First-principles data

r²SCAN gives the (01-18) surface of Li2Ac3Rh7 (R-3m) an E_surf of 1.23 J m⁻².
r²SCAN gives RbNaAl2SnSi (P4/nmm) a volume of 26.1 Å3/atom.
r²SCAN gives Sn3CuZr5 (No. 193) a formation energy of -0.59 eV/atom.
HSE gives AuOF (No. 14) a computed band gap Eg of 2.44 eV.
r²SCAN gives a RuScH(001) slab (No. 51) an E_surf of 1.74 J m⁻².
HSE gives CuYTe2 (No. 186) a computed minimum direct band gap of 1.91 eV.
r²SCAN gives CaMgSi (calcium magnesium silicide) (No. 62) a formation energy of -0.50 eV/atom.
GGA-PBEsol gives mixed CN/I-terminated Si(111) (CN:I = 2:1) an E_graft of -0.226 eV per site.